Q: What does r²SCAN give for an O atom (bonded to 2 In and 1 Ga at 1.85 to 2.13 Å) in amorphous InGaZnO4 of low density (5.53 g/cm³) (defect-free, quenched sample 2) (remark: such values missed their lab check; a learned potential made the glass)?
A: The C_Q(¹⁷O) is 5.02 MHz and the η_Q is 0.78.